Simulation summary

Crystal	Symmetry	Method	Modulus of rigidity [GPa]	E-modulus [GPa]
La3 Rh1 Sb1	Pnma	r²SCAN+rVV10	25	64
Al3 Fe4	P1	DFT-r2SCAN	62	160
Ag1 N1 Zr3	Pm-3m	DFT-r2SCAN	84	214
Sc4GeS3	I4/mmm	r²SCAN+rVV10	68	167
magnesium zirconate	R3c	DFT-r2SCAN	89	226
Cs1 Cu1 Se4	P212121	DFT-r2SCAN	9	23
Ba1 Cl6 Cs4	R-3c	r²SCAN+rVV10	8	19
O33 Pb27 Ti2 W1	P1	r²SCAN+rVV10	21	55
B3 Cu1 Ir4	Pmmm	DFT-r2SCAN	107	286
N1 Ti3 Zn1	Pm-3m	DFT-r2SCAN	100	251
Al1 Gd1 Rh1	Pnma	DFT-r2SCAN	32	87
Nb4W2Mo3	P-3m1	DFT-r2SCAN	96	255